First-principles data

| crystal | system | method | remark | distance between the vacant site and its nearest Al neighbour in the relaxed structure [angstrom] |
|---|---|---|---|---|
| a shorted capacitor of wurtzite AlN (0001) between Al(111) electrodes | 8 cation planes thick, fcc Al strained to fit the film, abrupt single-domain model, polarized from bottom to top, with one N vacancy in the layer of cation plane 3 from the bottom, one per 58 Å², neutral cell | r2SCAN+rVV10 | not checked against measurements; an electrode reconstructed | 1.86 |